DFT results

Crystal; Symmetry; Case; Theory; Remark; Result; observed
Pa2GeSe; I41/amd; -; r2SCAN+rVV10; -; E_f -0.98 eV per atom; -
CsTi₆Ru₈Os₈Al₈As₂; P4/mmm; -; r²SCAN; -; "ECS flatness 6.79; Wulff area fraction of the main facet family 78 %; ⟨γ⟩_Wulff 0.74 J/m2; formation energy at a particle size of 5 nm -0.489 eV per atom; sphericity of the equilibrium crystal shape 0.54"; -
TaNbC; Pnma; neutral C monovacancy, C-rich; r²SCAN; -; defect formation energy 3.29 eV; -
GeSi₄H₂; P3̄m1; -; r2SCAN+D4; -; E_f 0.04 eV per atom; -
Na2Y2B2TeO10; P21/c; -; r²SCAN; -; "ρ 4.32 g cm⁻³; cohesive energy 5.79 eV per atom"; density = 4.339 g/cm³ (calculated from X-ray cell, X-ray diffraction)
Ba2Ir9Al9; P4/nmm; -; r2SCAN+rVV10; the magnetic order is undecided; magnetic moment 0.00 μB per atom; -
Hf₂Zr₂C₃Bi₂; P3̄m1; -; GGA-PBEsol; -; "ρ 10.39 g cm⁻³; energy relative to the most stable decomposition products -14 meV/atom; Fermi-level density of states 0.17 per eV per atom"; -
K₁₅Ga₁₅O₂₈(NH₂)F₃; P1; -; HSE; -; magnetic moment 0.00 μB per atom; -